Computed values

We ran LAK on r2SCAN geometries on an O atom (bonded to 2 In and 1 Ga; 3.97 Å from the defect) at interstitial H (charge +1; as a hydroxyl; nearest metals Zn at 2.4 Å, In at 2.7 Å, Zn at 2.9 Å, Ga at 3.0 Å and Zn at 3.0 Å) in amorphous phase of InGaZnO$_{4}$ (3 K/ps quench) (remark: such values missed their lab check; a learned potential made the glass; includes a lasting rearrangement of the glass) and found that its ¹⁷O NMR quadrupolar coupling parameter C_Q is 4.88 MHz.